{"formula": "CSiZr2", "sg": "P63/mmc, hexagonal", "xc": "r2SCAN meta-GGA", "lowest q = 0 optical phonon frequency ν_opt (minus sign if imaginary) [cm-1]": 82.85}
{"formula": "Ag4AuNi", "sg": "P4/mmm, tetragonal", "case": "keeping the Rh4NiAu lattice", "xc": "DFT (PBEsol)", "lowest q = 0 optical phonon frequency ν_opt (minus sign if imaginary) [cm-1]": 73.17}
{"formula": "NP3Pt2", "sg": "P21, monoclinic", "case": "[010] axis strained uniaxially by -4.5%", "xc": "r2SCAN meta-GGA", "lowest q = 0 optical phonon frequency ν_opt (minus sign if imaginary) [cm-1]": 116.4}
{"formula": "Ca2N3P", "sg": "Cmc21, orthorhombic", "xc": "PET-MAD-S 1.6+D3(BJ) (machine-learned potential)", "lowest q = 0 optical phonon frequency ν_opt (minus sign if imaginary) [cm-1]": 144.0}
{"formula": "chalcopyrite Sb2SnZn", "case": "(110) in-plane biaxial strain of +1.5%", "xc": "GAM", "lowest q = 0 optical phonon frequency ν_opt (minus sign if imaginary) [cm-1]": 49.65}
{"formula": "Ca4MgPd4Zn", "sg": "C2/m, monoclinic", "xc": "PET-OMat-S (machine-learned potential)", "lowest q = 0 optical phonon frequency ν_opt (minus sign if imaginary) [cm-1]": 64.74}
{"formula": "fluorite-type Al2Pt", "case": "sheared by +1.12% between the [001] and [110] axes", "xc": "PET-MAD-S 1.6 (machine-learned potential)", "lowest q = 0 optical phonon frequency ν_opt (minus sign if imaginary) [cm-1]": 230.0}
{"formula": "Zn2C", "sg": "P63/mmc", "xc": "HSE06 hybrid DFT", "lowest q = 0 optical phonon frequency ν_opt (minus sign if imaginary) [cm-1]": -34.60}
{"formula": "F2IK", "sg": "P63/mmc, hexagonal", "case": "(10-10) in-plane biaxial strain of +1.5%", "xc": "WC", "lowest q = 0 optical phonon frequency ν_opt (minus sign if imaginary) [cm-1]": -26.92}
{"formula": "Al4P2AsSb", "sg": "I-42m", "xc": "GFN1-xTB (tight binding)", "lowest q = 0 optical phonon frequency ν_opt (minus sign if imaginary) [cm-1]": 62.86}
{"formula": "Au9NiPt2", "sg": "C2/m, monoclinic", "xc": "EAM (force field)", "lowest q = 0 optical phonon frequency ν_opt (minus sign if imaginary) [cm-1]": 36.69}
{"formula": "Na3O4V", "sg": "P-43m, cubic", "xc": "PET-OMat-S (machine-learned potential)", "lowest q = 0 optical phonon frequency ν_opt (minus sign if imaginary) [cm-1]": 141.8, "directionally averaged lattice thermal conductivity κL at 300 K [W/(m·K)]": 5.993, "average lattice thermal conductivity of the isotopically pure crystal at 300 K [W/(m·K)]": 6.004}